Zr3Ni2Cu4 (#189) | DFT-r2SCAN | real part ε1 of the complex permittivity for 633 nm light 2.9 | imaginary permittivity ε″ at 633 nm 19
Ti2WPt (#123) | DFT-r2SCAN | volume-normalized absorption cross section of a small nanosphere in water (400–700 nm) 14 μm²/μm³ | volume-normalized absorption cross section of a small nanosphere in water (700–1350 nm) 3.3 μm²/μm³
Rh5Cu (#123) | DFT-r2SCAN | atomic volume 13.4 Å3/atom
FrRhF6 (#148) | DFT-r2SCAN | atomic volume 18.2 Å3/atom
Ca2RhIrO6 (C2/m) | DFT-r2SCAN | per-atom electron population of the occupied Rh(4d) states 7.1 | DOS-weighted average of E − EF over occupied Rh 4d states -3.13 eV | per-atom electron population of the occupied Ir(5d) states 6.6 | DOS-weighted average of E − EF over occupied Ir 5d states -3.90 eV | per-atom electron population of the occupied O(2p) states 5.0 | DOS-weighted average of E − EF over occupied O 2p states -4.04 eV
Ag2PbPdBr8 (#10) | r²SCAN+rVV10 | calculated bandgap 0.00 eV
Na2Li2TiSe4 (I-42m) | r²SCAN+rVV10 | energy above the convex hull 45 meV per atom | cohesive energy Ec 3.69 eV atom⁻¹ | ρ_calc 2.88 g/cm³
LaBS3O12 (#15) | DFT-r2SCAN | La-site Vzz 12.0 ×10²¹ V/m² | (Vxx − Vyy)/Vzz at the La site 0.73 | magnitude of e²qQ/h at the La site 59.8 MHz | frequency of the uppermost La NQR line 12.1 MHz | B-site Vzz 0.48 ×10²¹ V/m² | (Vxx − Vyy)/Vzz at the B site 0.62
Na2PdS2 (#71) | r²SCAN shifted to the HSE06 gap | calculated excess of the optical onset over the energy gap 0.80 eV | direct-transition absorption onset at α = 10 × 10⁴ cm⁻¹ 2.48 eV | direct absorption coefficient at 589 nm 0.00 per μm | ideal solar cell efficiency for a 0.5 μm thick absorber with direct absorption only 8.8 %
Sc2PtAlS (#129) | DFT-r2SCAN | Sc 3d partial density of states at the Fermi level per eV per Sc atom 0.78 | Pt 5d partial density of states at the Fermi level per eV per Pt atom 0.31 | Al 3p partial density of states at the Fermi level per eV per Al atom 0.41 | S 3p partial density of states at the Fermi level per eV per S atom 0.049
YbCo5P3 (Pnma) | DFT-r2SCAN | N(EF) 0.58 per eV per atom
SrZn2SnGe (#107) | DFT-r2SCAN | real part ε1 of the complex permittivity for 633 nm light 5.5 | imaginary permittivity ε″ at 633 nm 25
K4MgCdSn2 (P-6m2) | DFT-r2SCAN | per-atom electron population of the occupied Sn(5p) states 4.1 | DOS-weighted average of E − EF over occupied Sn 5p states -1.21 eV
Ba3Al2SnGe (#44) | DFT-r2SCAN (remark: metallic, and in good metals electrons carry most of the heat) | Pugh ratio (K/G) 1.55 | longitudinal wave velocity 3.75 km s⁻¹ | sound velocity vT (shear mode) 2.21 km s⁻¹ | Debye sound velocity vD 2.45 km s⁻¹ | Debye temperature θD 225 K | minimal lattice thermal conductivity (k_min) 0.43 W/mK
EuV2O2F8 (#2) | r²SCAN+rVV10 | calculated insulating-spin bandgap 4.19 eV
K3Ho3US8 (#166) | r²SCAN+rVV10 (remark: 4f levels left out) | calculated minimum direct energy gap 0.97 eV
Sr2V2O4(SeO3)3 (#14) | DFT-r2SCAN | ⟨V_Bader⟩(Sr) 17.0 Å3 | ⟨V_Bader⟩(V) 6.9 Å3 | ⟨V_Bader⟩(Se) 16.0 Å3 | ⟨V_Bader⟩(O) 15.5 Å3
Y3SnTe2 (#15) | r²SCAN+rVV10 | interband imaginary permittivity ε″ at 0.5 eV 5.6 | interband imaginary permittivity ε″ at 0.75 eV 2.2 | interband imaginary permittivity ε″ at 1 eV 2.6 | interband imaginary permittivity ε″ at 1.25 eV 5.3 | interband imaginary permittivity ε″ at 1.5 eV 8.3 | interband imaginary permittivity ε″ at 2 eV 9.6
NaUCl6 (#12) | r²SCAN+rVV10 | energy above the convex hull 0.0 meV per atom | cohesive energy Ec 3.92 eV atom⁻¹ | ρ_calc 3.46 g/cm³ | ΔHf (incl. SOC) -2.061 eV atom⁻¹
NbMoPt6 (#25) | DFT-r2SCAN | atomic volume 15.4 Å3/atom
Bi5Zr2O12 (#12) | DFT-HSE06 | calculated minimum direct energy gap 1.42 eV
KC2O2N5 (#2) | DFT-r2SCAN | Pugh ratio (K/G) 2.16 | longitudinal wave velocity 3.66 km s⁻¹ | sound velocity vT (shear mode) 1.96 km s⁻¹ | Debye sound velocity vD 2.19 km s⁻¹ | Debye temperature θD 277 K | minimal lattice thermal conductivity (k_min) 0.76 W/mK
CsMo2O3(PO4)2 (#14) | r²SCAN+U | energy above the convex hull 0.0 meV per atom | ρ_calc 3.73 g/cm³
C6H8N2O3S (#14) | r²SCAN+rVV10 | average C Bader charge 0.10 e | average H Bader charge 0.34 e | average O Bader charge -1.42 e | average N Bader charge -1.23 e | average S Bader charge 3.37 e